[HSE06 hybrid DFT] wurtzite GaN, Li–S defect pair (Li_Ga–S_N), charge 0, spin 1/2, about Cs symmetry, nucleus: Li with 3 N at 1.91 to 2.23 Å and 1 S at 2.25 Å, part of the defect, 2.23 Å from the atom with the most spin: isotropic hyperfine constant a(⁷Li) = 1.22 MHz, ⁷Li dipolar hyperfine coupling T (A∥ = a_iso + 2T) = 3.33 MHz, nuclear quadrupole coupling constant of lithium-7 = 0.42 MHz, η_EFG = 0.38, atomic spin population (Voronoi partitioning) = 0.029 electrons, atomic p spin population ρp (PAW sphere) = 0.003 electrons